We ran RPBE//rev-vdW-DF2 on AlI3* on Al/Co-terminated CoAl(110) precovered with 3.3 I*/nm² (slab cell with a surface area of 0.91 nm²) (remark: the same calculation in rev-vdW-DF2 missed its lab check on clean surfaces; an adsorbate has partly split; it may split as it lands; a ligand has nearly left the adsorbed molecule) and found that its E_ads − E_ads(clean surface), positive if weaker is 1.18 eV.
We ran optB88-vdW//rev-vdW-DF2 on Ni(dmap)2 adsorbed on Ni/Si-terminated NiSi(111) precovered with 10.4 O per nm² (1.54 nm² cell, dmap: 1-dimethylamino-2-propoxide) (remark: the same calculation in rev-vdW-DF2 missed its lab check on clean surfaces; the surface itself rearranges; the layer rearranges into a lower form than its reference; an adsorbed state may be short-lived; the layer has a lower arrangement that the search missed; may include a further rebuilding of the surface; the clean surface was searched harder than the layer; it binds differently on the clean surface) and found that its E_ads − E_ads(clean surface), positive if weaker is 1.21 eV.
When MoO2(acac)2 on Mo(110) with 4.6 O/nm² preadsorbed (1.75 nm² cell, acac: acetylacetonate) is calculated with RPBE//rev-vdW-DF2 (remark: the same calculation in rev-vdW-DF2 missed its lab check on clean surfaces; an adsorbed state may be short-lived), the E_ads − E_ads(clean surface), positive if weaker is 0.73 eV.
When CH3O adsorbed on Ru(0001) precovered with 1.9 (Cp) per nm² (1.59 nm² cell) is calculated with optB88-vdW//rev-vdW-DF2 (remark: the same calculation in rev-vdW-DF2 missed its lab check on clean surfaces; the clean surface's cell may differ in width), the E_ads − E_ads(clean surface), positive if weaker is 0.11 eV.